Simulation summary

Crystal & System & Functional & Shortest Ru-Ni distance [Å] & Shortest Ru-Al distance [Å] & Bader charge of the Ru solute [e] & Expansion normal to the boundary, relative to the clean one [Å] \\
\hline
Ru substituting for Al at the Σ7 (321)[-111] symmetric tilt grain boundary in CsCl-type NiAl & 1.09 solute atoms per nm² & DFT-r2SCAN & 2.53 & 2.56 & -0.85 & 0.01 \\